DFT results

According to SevenNet-l3i5 (machine-learned potential), the titanium vanadium nickel silicide TiV2NiSi2 (R-3m) has a stiffness matrix element C11 of 101.5 GPa, a stiffness matrix element C12 of 138.0 GPa, a stiffness matrix element C13 of 110.7 GPa, a stiffness matrix element C33 of 182.6 GPa and a stiffness matrix element C44 of 79.31 GPa.
At the DFT (PBEsol) level, a (100) film of Ag4In5 (about 10 Å thick, with Au for the outermost In) (remark: doubtful: the cells may differ in a second way, such as a distortion that only some of them made, so their differences needn't come from the stated change) shows a vacuum work function of 4.3 eV.
At the MACE-MPA-0 (machine-learned potential) level, Ca2InGaPN (Imm2) shows a volume of 21 Å³/atom.
According to r2SCAN meta-GGA, Li2CdGe (Fm-3m) has an electronic density of states near the Fermi level (within about 0.2 eV) of 0.320 states/eV per atom and a Fermi velocity averaged over the Fermi surface of 8.532 10⁵ m/s.